DFT results

Crystal; Case; Theory; Remark; Result
regular Si-N bond near the interface of nitrided SiO2 on Si(001); 1.5 Å into the amorphous SiO2 from interface 1, total charge 0, reaction: Si-N + H2O → Si-OH + H-N; r2SCAN+rVV10; "one path at one site in one model; not checked against measurements"; "forward activation energy 1.16 eV; backward barrier 0.95 eV; energy difference between final and initial states, E_f − Ei 0.21 eV"
a-InGaZnO4 (low density, 4.75 g/cc); In atom (bonded to 4 O at 2.01 to 2.12 Å), pristine structure from quench run 6; r2SCAN; "such values missed their lab check, which had only other elements; a learned potential made the glass; the sign means little, as η is near 1"; "¹¹⁵In C_Q 290 MHz; asymmetry ηQ of the quadrupole coupling tensor 0.92"
gas-phase dissociative electron attachment e⁻ + GaMeCl2 → GaMeCl + Cl⁻; -; PBE0-D3(BJ)//ωB97X-D3(BJ); not checked against measurements; thermochemical threshold at 0 K 0.80 eV
single Rh adatom on uncoated AlN(10-10); -; PBEsol; the same calculation in r2SCAN+rVV10 missed its lab check on barriers; "ΔE_hop, easy direction 0.637 eV; adatom migration barrier for hopping in the second most favorable direction 1.332 eV"